{"formula": "orthorhombic Hf0.5Zr0.5O2 between W(001) electrodes with 6.0 more O per nm²", "case": "W atom (bonded to 1 O at 2.29 Å and 11 W at 2.72 to 3.32 Å; 2.9 Å from the defect's centre; 1.4 Å into the electrode from the electrode's outer plane that the polarization points towards) at a W vacancy (in the electrode's outer plane that the polarization points towards) in a stack", "xc": "LAK ΔSCF on r²SCAN geometries", "remark": "atoms' shifts narrowly missed their lab check; one small model of the interface; the stack has a lower, rebuilt form; includes a wider rearrangement of the stack; atoms move off their sites", "W 4f7/2 XPS peak position in binding energy (EF = 0, calibrated to one measured peak) [eV]": 31.30, "W 4f core-electron binding energy (CEBE) minus its mean inside the electrode without the defect [eV]": 0.27}